DFT-r2SCAN predicts that TiV5 (Cmmm) has a field gradient Vzz (Ti) of -1.12 ×10²¹ V/m², a field gradient's asymmetry (Ti) of 0.18, a quadrupole coupling size (Ti) of 6.72 MHz and a highest NQR line (Ti) of 1.44 MHz.

r²SCAN+rVV10 predicts that KCeVS4 (P21/m) has a field gradient Vzz (K) of 0.69 ×10²¹ V/m², a field gradient's asymmetry (K) of 0.19, a quadrupole coupling size (K) of 1.01 MHz, a highest NQR line (K) of 0.509 MHz, a field gradient Vzz (V) of 3.00 ×10²¹ V/m² and a field gradient's asymmetry (V) of 0.69.

DFT-r2SCAN gives Mg4MnB10 (P6/mmm) a field gradient Vzz (Mn) of 2.25 ×10²¹ V/m², a field gradient's asymmetry (Mn) of 0.00, a quadrupole coupling size (Mn) of 18.0 MHz and a highest NQR line (Mn) of 5.39 MHz.

r²SCAN+U gives Sr2ErMoO6 (P21/c) a field gradient Vzz (Sr) of -4.82 ×10²¹ V/m², a field gradient's asymmetry (Sr) of 0.51, a quadrupole coupling size (Sr) of 35.6 MHz, a highest NQR line (Sr) of 5.80 MHz, a field gradient Vzz (Mo) of 9.64 ×10²¹ V/m² and a field gradient's asymmetry (Mo) of 0.22.

r²SCAN+rVV10 predicts that La6SiP2Se3 (C2/m) has a field gradient Vzz (Si) of 0.22 ×10²¹ V/m², a field gradient's asymmetry (Si) of 0.30, a field gradient Vzz (P) of 0.52 ×10²¹ V/m² and a field gradient's asymmetry (P) of 0.39.

DFT-r2SCAN gives BaCaPtSi3 (Fmmm) a field gradient Vzz (Ba) of -6.49 ×10²¹ V/m², a field gradient's asymmetry (Ba) of 0.93, a quadrupole coupling size (Ba) of 37.1 MHz, a highest NQR line (Ba) of 21.0 MHz, a field gradient Vzz (Ca) of -1.40 ×10²¹ V/m² and a field gradient's asymmetry (Ca) of 0.35.

DFT-r2SCAN predicts that PrMn2Si2 (I4/mmm) has a field gradient Vzz (Mn) of -0.06 ×10²¹ V/m², a field gradient's asymmetry (Mn) of 0.00, a quadrupole coupling size (Mn) of 0.491 MHz, a highest NQR line (Mn) of 0.147 MHz, a field gradient Vzz (Si) of 2.85 ×10²¹ V/m² and a field gradient's asymmetry (Si) of 0.00.

DFT-r2SCAN gives Mg2RhGe (P63/mmc) a field gradient Vzz (Mg) of -0.26 ×10²¹ V/m², a field gradient's asymmetry (Mg) of 0.00, a quadrupole coupling size (Mg) of 1.27 MHz, a highest NQR line (Mg) of 0.382 MHz, a field gradient Vzz (Rh) of -1.47 ×10²¹ V/m² and a field gradient's asymmetry (Rh) of 0.00.